Computed values

PBE0-D3(BJ)//ωB97X-D3(BJ) gives the process AuI(g) + e⁻ → Au⁺(g) + I(g) + 2e⁻ (remark: not checked against measurements; includes a large, rough spin-orbit shift) an E_th (thermochemical, 0 K) of 11.62 eV. PBE0-D3(BJ)//ωB97X-D3(BJ) predicts that the Mo(C2H4)(CO)4⁻ + CO channel of dissociative attachment to Mo(C2H4)(CO)5 in the gas phase (remark: not checked against measurements) has an E_th (thermochemical, 0 K) of -0.13 eV. ωB97M-V//ωB97X-D3(BJ) predicts that the gas-phase dissociative electron attachment e⁻ + Hf(CH2tBu)Cl3 → Hf(CH2tBu)Cl2⁻ + Cl (remark: not checked against measurements) has an E_th (thermochemical, 0 K) of 4.35 eV. ωB97M-V//ωB97X-D3(BJ) gives dissociative electron ionisation of an isolated WI2 molecule giving neutral WI, I⁺ and 2 outgoing electrons (remark: not checked against measurements; includes a large, rough spin-orbit shift) an E_th (thermochemical, 0 K) of 13.44 eV. r²SCAN-D4//ωB97X-D3(BJ) predicts that the gas-phase dissociative electron attachment e⁻ + Mo(iPrCp)H → MoH⁻ + iPrCp (remark: not checked against measurements; a ground state's spin is unsure) has an E_th (thermochemical, 0 K) of 2.40 eV. B2GP-PLYP-D3(BJ)//ωB97X-D3(BJ) gives the gas-phase DEA reaction CrO2Br + e⁻ → CrO2 + Br⁻ (remark: not checked against measurements; spin-contaminated) an E_th (thermochemical, 0 K) of 0.28 eV. PBE0-D3(BJ)//ωB97X-D3(BJ) gives the gas-phase DEA reaction AlFI2 + e⁻ → AlFI + I⁻ (remark: not checked against measurements) an E_th (thermochemical, 0 K) of 0.37 eV. ωB97M-V//ωB97X-D3(BJ) predicts that the gas-phase DI process e⁻ + NiCl2(AsH3) → 2e⁻ + NiCl2⁺ + AsH3 (remark: not checked against measurements; a ground state's spin is unsure; spin-contaminated) has an E_th (thermochemical, 0 K) of 12.00 eV. B2GP-PLYP-D3(BJ)//ωB97X-D3(BJ) predicts that the HfCl(OH)2⁺ + OH⁻ channel in the electron-impact ion-pair dissociation of gas-phase HfCl(OH)3 (remark: not checked against measurements) has an E_th (thermochemical, 0 K) of 10.86 eV. ωB97M-V//ωB97X-D3(BJ) predicts that the ionizing collision of an electron with a free HfS molecule yielding Hf + S⁺ + 2e (remark: not checked against measurements; includes a large, rough spin-orbit shift; an atom's spin-orbit lowering may be too small) has an E_th (thermochemical, 0 K) of 16.26 eV. B2GP-PLYP-D3(BJ)//ωB97X-D3(BJ) predicts that the gas-phase dissociative ionization e⁻ + Hf(NMe2)3(NEtMe) → Hf(NMe2)3⁺ + NEtMe + 2 e⁻ (remark: not checked against measurements) has an E_th (thermochemical, 0 K) of 9.37 eV. B2GP-PLYP-D3(BJ)//ωB97X-D3(BJ) gives the gas-phase ion-pair formation e⁻ + NEt3 → CH3CHN(CH2CH3)2⁺ + H⁻ + e⁻ (parent molecule: triethylamine) (remark: not checked against measurements) an E_th (thermochemical, 0 K) of 8.03 eV. r²SCAN-D4//ωB97X-D3(BJ) gives the gas-phase ion-pair formation e⁻ + AlCl(OMe) → Al(OMe)⁺ + Cl⁻ + e⁻ (remark: not checked against measurements) an E_th (thermochemical, 0 K) of 8.20 eV. CCSD(T)//ωB97X-D3(BJ) predicts that the gas-phase dissociative ionization e⁻ + SiHEt → SiH + C2H5⁺ + 2 e⁻ (remark: not checked against measurements) has an E_th (thermochemical, 0 K) of 11.00 eV. PBE0-D3(BJ)//ωB97X-D3(BJ) predicts that the gas-phase dissociative ionization e⁻ + Ru(cod) → Ru⁺ + cod + 2 e⁻ (cod: 1,5-cyclooctadiene) (remark: not checked against measurements; an atom's spin-orbit lowering may be too small) has an E_th (thermochemical, 0 K) of 10.31 eV. CCSD(T)//ωB97X-D3(BJ) gives the gas-phase ion-pair formation e⁻ + Mo(OH)3 → Mo(OH)2⁺ + OH⁻ + e⁻ (remark: not checked against measurements) an E_th (thermochemical, 0 K) of 9.69 eV. B2GP-PLYP-D3(BJ)//ωB97X-D3(BJ) gives the gas-phase ion-pair formation e⁻ + MoCl2(PMe3) → MoCl2⁻ + PMe3⁺ + e⁻ (remark: not checked against measurements) an E_th (thermochemical, 0 K) of 7.25 eV. r²SCAN-D4//ωB97X-D3(BJ) gives the gas-phase dissociative electron attachment e⁻ + ZnCl2(AsH3) → ZnCl(AsH3)⁻ (as loosely held pieces) + Cl (remark: not checked against measurements) an E_th (thermochemical, 0 K) of 2.45 eV. PBE0-D3(BJ)//ωB97X-D3(BJ) predicts that the Cl-loss channel forming AlF2⁻ in DEA to gaseous AlF2Cl (remark: not checked against measurements) has an E_th (thermochemical, 0 K) of 2.95 eV. PBE0-D3(BJ)//ωB97X-D3(BJ) predicts that the H-loss channel forming GeHI2⁻ in DEA to gaseous GeH2I2 (remark: not checked against measurements) has an E_th (thermochemical, 0 K) of -0.06 eV. r²SCAN-D4//ωB97X-D3(BJ) predicts that the gas-phase DEA reaction RuBr2(CO) + e⁻ → RuBr(CO) + Br⁻ (remark: not checked against measurements; a ground state's spin is unsure) has an E_th (thermochemical, 0 K) of -0.13 eV. ωB97M-V//ωB97X-D3(BJ) predicts that the gas-phase ion-pair formation e⁻ + GeCl2(OiPr) → GeCl2⁻ + OiPr⁺ (rearranged) + e⁻ (remark: not checked against measurements) has an E_th (thermochemical, 0 K) of 5.84 eV. r²SCAN-D4//ωB97X-D3(BJ) gives the reaction RuBr(CO)3(g) + e⁻ → RuBr(CO)2(g) + CO⁺(g) + 2e⁻ (remark: not checked against measurements) an E_th (thermochemical, 0 K) of 15.18 eV. r²SCAN-D4//ωB97X-D3(BJ) predicts that the gas-phase dissociative ionization e⁻ + CoCl2(PMe3) → CoCl2⁺ + PMe3 + 2 e⁻ (remark: not checked against measurements) has an E_th (thermochemical, 0 K) of 11.44 eV. ωB97M-V//ωB97X-D3(BJ) predicts that the gas-phase dissociative ionization e⁻ + AcOnBu → nBu + OAc⁺ (rearranged) + 2 e⁻ (parent molecule: butyl acetate) has an E_th (thermochemical, 0 K) of 11.46 eV. B2GP-PLYP-D3(BJ)//ωB97X-D3(BJ) gives the NiO⁺ + OH⁻ channel in the electron-impact ion-pair dissociation of gas-phase NiO(OH) (remark: not checked against measurements) an E_th (thermochemical, 0 K) of 10.42 eV. B2GP-PLYP-D3(BJ)//ωB97X-D3(BJ) predicts that the gas-phase dissociative ionization e⁻ + AuCl(CNMe) → Au(CNMe) + Cl⁺ + 2 e⁻ (CNMe: methyl isocyanide) (remark: not checked against measurements) has an E_th (thermochemical, 0 K) of 17.67 eV. r²SCAN-D4//ωB97X-D3(BJ) predicts that the gas-phase dissociative ionization e⁻ + MgH(NMe2) → Mg(NMe2)⁺ + H + 2 e⁻ (remark: not checked against measurements; a ground state's spin is unsure) has an E_th (thermochemical, 0 K) of 9.54 eV. ωB97M-V//ωB97X-D3(BJ) gives the gas-phase dissociative electron attachment e⁻ + AuCl(CO) → Au(CO)⁻ + Cl (remark: not checked against measurements; unsure, as CCSD(T) disagrees) an E_th (thermochemical, 0 K) of 3.14 eV. ωB97M-V//ωB97X-D3(BJ) gives the gas-phase dissociative ionization e⁻ + Ni(C2H4)(CO) → Ni(CO) + C2H4⁺ + 2 e⁻ (remark: not checked against measurements; unsure, as CCSD(T) disagrees) an E_th (thermochemical, 0 K) of 11.81 eV. CCSD(T)//ωB97X-D3(BJ) predicts that the gas-phase dissociative ionization e⁻ + AlCl2(SMe) → AlCl(SMe) + Cl⁺ + 2 e⁻ (remark: not checked against measurements) has an E_th (thermochemical, 0 K) of 17.91 eV. CCSD(T)//ωB97X-D3(BJ) predicts that the gas-phase dissociative ionization e⁻ + MoSCl → MoCl + S⁺ + 2 e⁻ (remark: not checked against measurements; a large triples correction) has an E_th (thermochemical, 0 K) of 14.75 eV.